| compound | case | method | remark | reaction energy (each species adsorbed separately) [eV] |
|---|---|---|---|---|
| reaction Al(CH3CH(CH2)CH3)(Me-amd)* → Al(Me-amd)* + CH3CH(CH2)CH3* on Al-terminated θ-CuAl2(001) | Me-amd: N,N'-dimethylacetamidinate | r2SCAN+rVV10//rev-vdW-DF2 | this method puts whole depositions too far uphill | 0.61 |